Computed values

Within r2SCAN + SOC + Boltzmann transport with a constant mean free path, skutterudite LaOs4P12 (relaxed using the r2SCAN functional) (remark: the same calculation in r2SCAN missed its lab check) is found to have a Hall carrier density at 295 K from the absolute value of the average Hall coefficient of 0.638 ×10²² cm⁻³ and a μH/λ at 295 K (mean free path λ in nm) of 2.34 cm² V⁻¹ s⁻¹.